Calculated properties

- hexagonal molybdenum monophosphide (MoP) (P-6m2), suspended (0001)-oriented film, 0.48 nm in thickness,, 3-atomic-layer slab, P termination on both surfaces, 300 K, current ∥ [11-20]: RPBE on rescaled r²SCAN geometries (remark: not checked against measurements; a lower magnetic state may have been missed) ballistic conductance per unit width 7.81 G₀/nm, ballistic conductance per unit area 1.26 ×10¹⁵ S/m², ballistic conductance per unit area relative to bulk 2.09, electrical conductivity normalized to the bulk value for the same constant relaxation time 1.23
- hexagonal elemental ruthenium (Ru) (P6<sub>3</sub>/mmc), suspended (0001)-oriented film, 1.71 nm in thickness,, thickness 8 ML, temperature 300 K, current direction [1-100]: RPBE on rescaled r²SCAN geometries (remark: not checked against measurements) G<sub>ball</sub>/W (ΔE<sub>F</sub> = -0.2 eV) 33.8 G₀/nm, G<sub>ball</sub>/W (ΔE<sub>F</sub> = -0.1 eV) 33.4 G₀/nm, G<sub>ball</sub>/W (ΔE<sub>F</sub> = +0.1 eV) 33.0 G₀/nm, G<sub>ball</sub>/W (ΔE<sub>F</sub> = +0.2 eV) 34.4 G₀/nm
- cubic IrAl (Pm-3m), suspended (110)-oriented film, 0.42 nm in thickness,, thickness 2 ML, temperature 300 K, current direction [001]: PBEsol on rescaled r²SCAN geometries (remark: not checked against measurements) ballistic conductance per unit width 5.68 G₀/nm, ballistic conductance per unit area 1.04 ×10¹⁵ S/m², ballistic conductance per unit area relative to bulk 3.04, electrical conductivity normalized to the bulk value for the same constant relaxation time 2.10
- cubic nickel monoaluminide (NiAl) (Pm-3m), suspended (100)-oriented film, 1.29 nm in thickness,, 9 atomic planes, Al termination on each side, ordered F adsorption on the top surface at 6.1 atoms nm⁻², [010] transport at 300 K: RPBE on rescaled r²SCAN geometries (remark: not checked against measurements) G<sub>ball</sub>/W (ΔE<sub>F</sub> = -0.2 eV) 15.1 G₀/nm, G<sub>ball</sub>/W (ΔE<sub>F</sub> = -0.1 eV) 15.0 G₀/nm, G<sub>ball</sub>/W (ΔE<sub>F</sub> = +0.1 eV) 15.3 G₀/nm, G<sub>ball</sub>/W (ΔE<sub>F</sub> = +0.2 eV) 13.9 G₀/nm
- tetragonal copper dialuminide (CuAl<sub>2</sub>) (I4/mcm), suspended (101)-oriented film, 1.87 nm in thickness,, slab of 30 atomic planes cleaved to leave Al 0.34 Å above the underlying Cu plane on each face, conduction along [1-1-1] at 300 K: RPBE on rescaled r²SCAN geometries (remark: not checked against measurements) ballistic conductance per unit width 15.1 G₀/nm, ballistic conductance per unit area 0.614 ×10¹⁵ S/m², ballistic conductance per unit area relative to bulk 0.632, electrical conductivity normalized to the bulk value for the same constant relaxation time 0.398
- cubic cobalt monoaluminide (CoAl) (Pm-3m), suspended (110)-oriented film, 0.8 nm in thickness,, 4 atomic planes, ordered array of 8.9 O adatoms per nm² on the upper surface, at 300 K, current flow in the [001] direction: DFT (PBEsol) (remark: not checked against measurements) G<sub>ball</sub>/W (ΔE<sub>F</sub> = -0.2 eV) 9.12 G₀/nm, G<sub>ball</sub>/W (ΔE<sub>F</sub> = -0.1 eV) 9.69 G₀/nm, G<sub>ball</sub>/W (ΔE<sub>F</sub> = +0.1 eV) 9.09 G₀/nm, G<sub>ball</sub>/W (ΔE<sub>F</sub> = +0.2 eV) 8.91 G₀/nm
- cubic ruthenium monosilicide (RuSi) (Pm-3m), suspended (110)-oriented film, 0.82 nm in thickness,, thickness 4 ML, temperature 300 K, current direction [1-10]: PBEsol + non-self-consistent spin-orbit coupling on rescaled r²SCAN geometries (remark: not checked against measurements) G<sub>ball</sub>/W (ΔE<sub>F</sub> = -0.2 eV) 6.54 G₀/nm, G<sub>ball</sub>/W (ΔE<sub>F</sub> = -0.1 eV) 6.58 G₀/nm, G<sub>ball</sub>/W (ΔE<sub>F</sub> = +0.1 eV) 5.82 G₀/nm, G<sub>ball</sub>/W (ΔE<sub>F</sub> = +0.2 eV) 5.38 G₀/nm
- cubic zirconium(III) nitride (ZrN) (Fm-3m), suspended (111)-oriented film, 1.72 nm in thickness,, 13-atomic-layer slab, Zr termination on both surfaces, 300 K, current ∥ [1-21]: PBEsol on rescaled r²SCAN geometries (remark: not checked against measurements; functionals differ widely on its moments; another spin state competes) G<sub>ball</sub>/W (ΔE<sub>F</sub> = -0.2 eV) 15.7 G₀/nm, G<sub>ball</sub>/W (ΔE<sub>F</sub> = -0.1 eV) 16.6 G₀/nm, G<sub>ball</sub>/W (ΔE<sub>F</sub> = +0.1 eV) 17.6 G₀/nm, G<sub>ball</sub>/W (ΔE<sub>F</sub> = +0.2 eV) 16.3 G₀/nm
- NbAs (I41md), free-standing 1.77 nm thick (001) film, 12 atomic layers, unlike faces with the top one Nb-terminated, with 8.3 N atoms/nm² adsorbed in an ordered layer on the top face, 300 K, current along the less conductive in-plane <100> axis: DFT (r2SCAN) (remark: not checked against measurements) G<sub>ball</sub>/W (ΔE<sub>F</sub> = -0.2 eV) 8.52 G₀/nm, G<sub>ball</sub>/W (ΔE<sub>F</sub> = -0.1 eV) 8.05 G₀/nm, G<sub>ball</sub>/W (ΔE<sub>F</sub> = +0.1 eV) 4.69 G₀/nm, G<sub>ball</sub>/W (ΔE<sub>F</sub> = +0.2 eV) 3.60 G₀/nm
- cubic metallic silver (Ag) (Fm-3m), suspended (100)-oriented film, 3.08 nm in thickness,, thickness 15 ML, temperature 300 K, current direction [001]: PBEsol on rescaled r²SCAN geometries (remark: not checked against measurements) ballistic conductance per unit width 33.0 G₀/nm, ballistic conductance per unit area 0.841 ×10¹⁵ S/m², ballistic conductance per unit area relative to bulk 0.966, electrical conductivity normalized to the bulk value for the same constant relaxation time 0.940
- orthorhombic titanium disilicide (TiSi<sub>2</sub>) (Fddd), suspended (001)-oriented film, 0.64 nm in thickness,, lattice parameters ordered a < b < c, thickness 3 atomic layers, top face covered with an ordered layer of adsorbed fluorine at 5.1 atoms/nm², [100] transport at 300 K: DFT (r2SCAN) (remark: not checked against measurements; magnetic here, unlike the bulk, perhaps spuriously; functionals differ widely on its moments) G<sub>ball</sub>/W (ΔE<sub>F</sub> = -0.2 eV) 2.92 G₀/nm, G<sub>ball</sub>/W (ΔE<sub>F</sub> = -0.1 eV) 2.61 G₀/nm, G<sub>ball</sub>/W (ΔE<sub>F</sub> = +0.1 eV) 4.09 G₀/nm, G<sub>ball</sub>/W (ΔE<sub>F</sub> = +0.2 eV) 4.64 G₀/nm
- cubic ruthenium monoaluminide (RuAl) (Pm-3m), suspended (110)-oriented film, 0.63 nm in thickness,, 3 atomic planes, ordered array of 7.9 F adatoms per nm² on the upper surface, at 300 K, current flow in the [1-10] direction: DFT (r2SCAN) (remark: not checked against measurements) G<sub>ball</sub>/W (ΔE<sub>F</sub> = -0.2 eV) 7.06 G₀/nm, G<sub>ball</sub>/W (ΔE<sub>F</sub> = -0.1 eV) 6.07 G₀/nm, G<sub>ball</sub>/W (ΔE<sub>F</sub> = +0.1 eV) 3.78 G₀/nm, G<sub>ball</sub>/W (ΔE<sub>F</sub> = +0.2 eV) 3.85 G₀/nm
- cubic iridium (Ir) (Fm-3m), suspended (110)-oriented film, 1.09 nm in thickness,, 8 atomic planes, ordered array of 9.5 O adatoms per nm² on the upper surface, at 300 K, current flow in the [001] direction: RPBE on rescaled r²SCAN geometries (remark: not checked against measurements) G<sub>ball</sub>/W (ΔE<sub>F</sub> = -0.2 eV) 12.1 G₀/nm, G<sub>ball</sub>/W (ΔE<sub>F</sub> = -0.1 eV) 14.8 G₀/nm, G<sub>ball</sub>/W (ΔE<sub>F</sub> = +0.1 eV) 13.7 G₀/nm, G<sub>ball</sub>/W (ΔE<sub>F</sub> = +0.2 eV) 13.9 G₀/nm
- TiN (Fm-3m), free-standing 2.33 nm thick (100) film, 11 atomic layers, 300 K, current along [011]: DFT (r2SCAN) (remark: not checked against measurements) ballistic conductance per unit width 36.4 G₀/nm, ballistic conductance per unit area 1.21 ×10¹⁵ S/m², ballistic conductance per unit area relative to bulk 0.963, electrical conductivity normalized to the bulk value for the same constant relaxation time 0.929
- tetragonal moly disilicide (MoSi<sub>2</sub>) (I4/mmm), suspended (110)-oriented film, 1.13 nm in thickness,, 5 atomic planes, ordered array of 5.6 N adatoms per nm² on the upper surface, at 300 K, current flow in the [1-10] direction: RPBE on rescaled r²SCAN geometries (remark: not checked against measurements) ballistic conductance per unit width 3.67 G₀/nm, ballistic conductance per unit area 0.249 ×10¹⁵ S/m², ballistic conductance per unit area relative to bulk 2.15, electrical conductivity normalized to the bulk value for the same constant relaxation time 1.03, ballistic conductance relative to the clean film along the same crystal direction 0.647
- NiSi2 (Fm-3m), free-standing 0.93 nm thick (111) film, 9 atomic layers, both faces Si-terminated and cut 0.78 Å above the next Ni layer, 300 K, current along [10-1]: DFT (r2SCAN) (remark: not checked against measurements) ballistic conductance per unit width 6.05 G₀/nm, ballistic conductance per unit area 0.503 ×10¹⁵ S/m², ballistic conductance per unit area relative to bulk 0.913, electrical conductivity normalized to the bulk value for the same constant relaxation time 0.969
- cubic scandium trialuminide (Al<sub>3</sub>Sc) (Pm-3m), suspended (111)-oriented film, 4.95 nm in thickness,, thickness 21 ML, temperature 300 K, current direction [1-21]: PBEsol on rescaled r²SCAN geometries (remark: not checked against measurements) ballistic conductance per unit width 25.6 G₀/nm, ballistic conductance per unit area 0.402 ×10¹⁵ S/m², ballistic conductance per unit area relative to bulk 0.710, electrical conductivity normalized to the bulk value for the same constant relaxation time 0.531
- Al (Fm-3m), free-standing 0.69 nm thick (111) film, 3 atomic layers, with 7.3 N atoms/nm² adsorbed in an ordered layer on the top face, 300 K, current along [10-1]: RPBE on rescaled r²SCAN geometries (remark: not checked against measurements) G<sub>ball</sub>/W (ΔE<sub>F</sub> = -0.2 eV) 7.84 G₀/nm, G<sub>ball</sub>/W (ΔE<sub>F</sub> = -0.1 eV) 7.84 G₀/nm, G<sub>ball</sub>/W (ΔE<sub>F</sub> = +0.1 eV) 7.45 G₀/nm, G<sub>ball</sub>/W (ΔE<sub>F</sub> = +0.2 eV) 7.89 G₀/nm
- cubic wolfram (W) (Im-3m), suspended (111)-oriented film, 3.02 nm in thickness,, thickness 33 ML, temperature 300 K, current direction [1-21]: RPBE on rescaled r²SCAN geometries (remark: not checked against measurements) G<sub>ball</sub>/W (ΔE<sub>F</sub> = -0.2 eV) 19.1 G₀/nm, G<sub>ball</sub>/W (ΔE<sub>F</sub> = -0.1 eV) 16.8 G₀/nm, G<sub>ball</sub>/W (ΔE<sub>F</sub> = +0.1 eV) 17.0 G₀/nm, G<sub>ball</sub>/W (ΔE<sub>F</sub> = +0.2 eV) 18.8 G₀/nm
- cubic elemental tantalum (Ta) (Im-3m), suspended (100)-oriented film, 0.66 nm in thickness,, thickness 4 ML, temperature 300 K, current direction [001]: DFT (r2SCAN) (remark: not checked against measurements) G<sub>ball</sub>/W (ΔE<sub>F</sub> = -0.2 eV) 7.68 G₀/nm, G<sub>ball</sub>/W (ΔE<sub>F</sub> = -0.1 eV) 5.73 G₀/nm, G<sub>ball</sub>/W (ΔE<sub>F</sub> = +0.1 eV) 7.38 G₀/nm, G<sub>ball</sub>/W (ΔE<sub>F</sub> = +0.2 eV) 9.20 G₀/nm
- Mo (Im-3m), free-standing 1.78 nm thick (110) film, 8 atomic layers, with 7.1 N atoms/nm² adsorbed in an ordered layer on the top face, 300 K, current along [1-1-1]: DFT (r2SCAN) (remark: not checked against measurements) G<sub>ball</sub>/W (ΔE<sub>F</sub> = -0.2 eV) 22.2 G₀/nm, G<sub>ball</sub>/W (ΔE<sub>F</sub> = -0.1 eV) 22.6 G₀/nm, G<sub>ball</sub>/W (ΔE<sub>F</sub> = +0.1 eV) 22.0 G₀/nm, G<sub>ball</sub>/W (ΔE<sub>F</sub> = +0.2 eV) 23.1 G₀/nm
- cubic cobalt metal (Co) (Fm-3m), suspended (111)-oriented film, 0.4 nm in thickness,, thickness 2 ML, temperature 300 K, current direction [10-1]: RPBE on rescaled PBEsol geometries (remark: not checked against measurements) G<sub>ball</sub>/W (ΔE<sub>F</sub> = -0.2 eV) 6.59 G₀/nm, G<sub>ball</sub>/W (ΔE<sub>F</sub> = -0.1 eV) 6.91 G₀/nm, G<sub>ball</sub>/W (ΔE<sub>F</sub> = +0.1 eV) 6.25 G₀/nm, G<sub>ball</sub>/W (ΔE<sub>F</sub> = +0.2 eV) 6.01 G₀/nm
- tetragonal tantalum monoarsenide (TaAs) (I4<sub>1</sub>md), suspended (001)-oriented film, 1.17 nm in thickness,, 8 atomic planes, different top and bottom terminations (top: Ta), 300 K, current flow in the better-conducting in-plane ⟨100⟩ direction: PBEsol on rescaled r²SCAN geometries (remark: not checked against measurements; a lower magnetic state may have been missed) G<sub>ball</sub>/W (ΔE<sub>F</sub> = -0.2 eV) 7.75 G₀/nm, G<sub>ball</sub>/W (ΔE<sub>F</sub> = -0.1 eV) 8.00 G₀/nm, G<sub>ball</sub>/W (ΔE<sub>F</sub> = +0.1 eV) 5.96 G₀/nm, G<sub>ball</sub>/W (ΔE<sub>F</sub> = +0.2 eV) 5.44 G₀/nm
- RhAl (Pm-3m), free-standing 0.77 nm thick (111) film, 9 atomic layers, both faces Al-terminated, 300 K, current along [10-1]: RPBE on rescaled r²SCAN geometries (remark: not checked against measurements) ballistic conductance per unit width 5.59 G₀/nm, ballistic conductance per unit area 0.552 ×10¹⁵ S/m², ballistic conductance per unit area relative to bulk 1.32, electrical conductivity normalized to the bulk value for the same constant relaxation time 1.21
- cubic elemental rhodium (Rh) (Fm-3m), suspended (111)-oriented film, 0.44 nm in thickness,, thickness 2 ML, temperature 300 K, current direction [10-1]: DFT (r2SCAN) (remark: not checked against measurements; the relaxation wasn't fully converged; magnetic here, unlike the bulk, perhaps spuriously; its moments are unsure; another spin state competes) G<sub>ball</sub>/W (ΔE<sub>F</sub> = -0.2 eV) 11.8 G₀/nm, G<sub>ball</sub>/W (ΔE<sub>F</sub> = -0.1 eV) 11.9 G₀/nm, G<sub>ball</sub>/W (ΔE<sub>F</sub> = +0.1 eV) 10.9 G₀/nm, G<sub>ball</sub>/W (ΔE<sub>F</sub> = +0.2 eV) 11.4 G₀/nm
- cubic copper (Cu) (Fm-3m), suspended (110)-oriented film, 0.76 nm in thickness,, 6 atomic planes, ordered array of 5.5 O adatoms per nm² on the upper surface, at 300 K, current flow in the [001] direction: PBEsol on rescaled r²SCAN geometries (remark: not checked against measurements) G<sub>ball</sub>/W (ΔE<sub>F</sub> = -0.2 eV) 5.04 G₀/nm, G<sub>ball</sub>/W (ΔE<sub>F</sub> = -0.1 eV) 5.85 G₀/nm, G<sub>ball</sub>/W (ΔE<sub>F</sub> = +0.1 eV) 5.81 G₀/nm, G<sub>ball</sub>/W (ΔE<sub>F</sub> = +0.2 eV) 5.59 G₀/nm
- cubic cobalt disilicide (CoSi<sub>2</sub>) (Fm-3m), suspended (111)-oriented film, 1.23 nm in thickness,, conduction along [10-1] at 300 K, slab of 12 atomic layers cleaved to leave Si 0.77 Å above the underlying Co plane on each face, ordered array of 8.2 H adatoms per nm² on the upper face: DFT (r2SCAN) (remark: not checked against measurements) ballistic conductance per unit width 11.2 G₀/nm, ballistic conductance per unit area 0.707 ×10¹⁵ S/m², ballistic conductance per unit area relative to bulk 0.885, electrical conductivity normalized to the bulk value for the same constant relaxation time 0.686, ballistic conductance relative to the clean film along the same crystal direction 0.827
- WSi2 (I4/mmm), free-standing 0.39 nm thick (001) film, 3 atomic layers, both faces Si-terminated and cut 1.29 Å above the next W layer, 300 K, current along [110]: RPBE on rescaled r²SCAN geometries (remark: not checked against measurements; a lower magnetic state may have been missed) ballistic conductance per unit width 7.09 G₀/nm, ballistic conductance per unit area 1.40 ×10¹⁵ S/m², ballistic conductance per unit area relative to bulk 10.5, electrical conductivity normalized to the bulk value for the same constant relaxation time 8.69
- orthorhombic nickel monosilicide (NiSi) (Pnma), suspended (001)-oriented film, 1.67 nm in thickness,, slab of 24 atomic planes cleaved to leave Si 0.59 Å above the underlying Ni plane on each face, conduction along [100] at 300 K: DFT (r2SCAN) (remark: not checked against measurements; a slightly lower magnetic state may exist) ballistic conductance per unit width 10.9 G₀/nm, ballistic conductance per unit area 0.503 ×10¹⁵ S/m², ballistic conductance per unit area relative to bulk 0.778, electrical conductivity normalized to the bulk value for the same constant relaxation time 0.586
- cubic PtAl (P2<sub>1</sub>3), suspended (100)-oriented film, 1.22 nm in thickness,, 10 atomic layers, both surfaces Al/Pt-terminated and cut 0.92 Å above the next Al/Pt plane, T = 300 K, transport along the lower-conductivity in-plane <100> direction: PBEsol + non-self-consistent spin-orbit coupling on rescaled r²SCAN geometries (remark: not checked against measurements) ballistic conductance per unit width 4.49 G₀/nm, ballistic conductance per unit area 0.286 ×10¹⁵ S/m², ballistic conductance per unit area relative to bulk 1.45, electrical conductivity normalized to the bulk value for the same constant relaxation time 1.40